Simulation summary

crystal, symmetry, case, theory, average outward displacement of the defect's nearest neighbors [Å], largest atomic shift in the host crystal [Å]
ordered W0.5Mo0.5S0.25Se1.75, No. 156, "neutral antisite Se on the W sublattice (next to 6 Se), 36 atoms/cell", r2SCAN+D3(BJ), 0.135, 0.185